HSE06 ΔSCF on r²SCAN+rVV10 geometries predicts that an O atom (in C4H13N2OSn; bonded to H and Sn, and to Hf of the surface) of the adsorbed product of the step O-Sn(NMe2)3* + H2O → O-Sn(NMe2)2(OH)* + HNMe2 (earlier: Sn(NMe2)4 binds at O-H and loses NMe2 as HNMe2) on HfO2(-111) (monoclinic, hydroxylated, 2.3 terminal OH nm⁻² + 2.3 bridging OH nm⁻²) (coverage 0.76 per nm²) (remark: its lab check passed, but had no case like this; the product may have lower forms) has an O 1s core-level binding energy (CLBE, from the surface's pre-adsorption vacuum level, aligned to one measured peak) of 537.42 eV and a ΔE_B(O 1s) relative to the substrate line of 2.23 eV.
r²SCAN ΔSCF on r²SCAN+rVV10 geometries predicts that a surface O atom (bonded to H and Si, and to Ga of the adsorbate; donating an H bond to O; 0.1 Å below the adsorbate-free surface's top heavy atom) beside the adsorbed product of the step O-Ga(NMe2)2* + H → O-Ga(NMe2)(NMeCH2)* + H2 (earlier: Ga(NMe2)3 monomer binds at O-H and loses NMe2 as HNMe2) on OH-terminated α-cristobalite SiO2(101) bearing 4.9 single Si–OH groups per square nanometer (coverage 0.61 per nm²) (remark: its lab check passed, but had no case like this; the product may have lower forms) has an O 1s core-level binding energy (CLBE, from the surface's pre-adsorption vacuum level, aligned to one measured peak) of 539.62 eV, a ΔE_B(O 1s) relative to the substrate line of 1.65 eV, an initial-state O 1s chemical shift referenced to the substrate signal of 1.67 eV and a final-state component of the O 1s CLS (referenced to the substrate line) of -0.02 eV.
r²SCAN ΔSCF on r²SCAN+rVV10 geometries gives a surface O atom (bonded to 3 Zn, and to Ge of the adsorbate; level with the adsorbate-free surface's top heavy atom) beside reacted GeH4 (split into GeH3 (on O) and H (on Zn)) on bare wurtzite ZnO(10-10) (coverage 0.75 per nm²) (remark: its lab check passed, but had no case like this; other products may be lower) an O 1s core-level binding energy (CLBE, from the surface's pre-adsorption vacuum level, aligned to one measured peak) of 536.35 eV, a ΔE_B(O 1s) relative to the substrate line of 0.88 eV, an initial-state O 1s chemical shift referenced to the substrate signal of 0.54 eV and a final-state component of the O 1s CLS (referenced to the substrate line) of 0.34 eV.